Calculated properties

cubic ordered In0.25Al0.75P [P-43m], tungsten-for-indium substitution, atomically ordered alloy
functional: DD-RSH-CAM
nearest-neighbor W-P distance (charge state +2): 2.35 Å
W dopant offset from the lattice site at q = +2: 0.02 Å
nearest-neighbor W-P distance (charge state +1): 2.37 Å
W dopant offset from the lattice site at q = +1: 0.02 Å
nearest-neighbor W-P distance (charge state 0): 2.40 Å
W dopant offset from the lattice site at q = 0: 0.07 Å